DFT results

Q: What does harmonic transition-state theory on r2SCAN+rVV10//rev-vdW-DF2 give for the surface reaction cyclo[C(C(CH)(CH₂))CCHC(CH₂)CHCH](a) → cyclo[C(C(C)(CH₂))CCHC(CH₂)CHCH](a) + H(a) on the Ru(101̄5) facet (remark: the same calculation in rev-vdW-DF2 missed its lab check on barriers)?
A: The log10 k_fwd (s⁻¹) at 200 °C is 4.9, the log10 k_fwd (s⁻¹) at 300 °C is 6.4, the log10 k_fwd (s⁻¹) at 400 °C is 7.5 and the log10 of the site-normalized backward rate constant in s⁻¹ at unit coverages, 300 °C is 3.4.

Q: What does r2SCAN+rVV10 give for the 8-formula-unit anatase TiO₂ supercell with 1 Zr substituted for Ti (P4̄2m film in (101) orientation, strained 0% along both in-plane directions) (remark: not checked against measurements)?
A: The effective coordination number of Zr is 5.9, the greatest distance of any Zr atom from its ideal site is 0.00 angstrom and the greatest distance of any O atom from its ideal site is 0.12 angstrom.

Q: What does r2SCAN give for an O atom (neighbours Ga at 1.87 Å (which has 4 O), Ga at 1.87 Å (5 O), Ga at 1.99 Å (4 O); 2.54 Å from the defect) at interstitial H (charge -1; as H on metal; nearest metals Ga at 1.6 Å, In at 2.5 Å, Ga at 3.0 Å, Ga at 3.2 Å and Ga at 3.5 Å) in amorphous In-Ga oxide (In:Ga = 1:5) (remark: such values missed their lab check; a learned potential made the glass; usually not the lowest form at this charge)?
A: The electric quadrupole coupling constant C_Q of the O-17 nucleus is 5.64 MHz and the quadrupolar asymmetry is 0.18.

Task: estimate the r2SCAN on r2SCAN+rVV10 geometries result for a surface Cu atom (bonded to 9 Cu, and to Cl and P of the adsorbate; 0.2 Å above the adsorbate-free surface's top heavy atom) beside reacted PCl3 (split into P (on Cu) and 3 × Cl (on Cu)) on adsorbate-free Cu (111) facet (adsorbate coverage of 1.14 per nm²) (remark: other products may be lower).
Answer: Bader charge on Cu in the ground state 0.24 e and Cu Bader charge (core-hole state, incl. hole charge) 0.74 e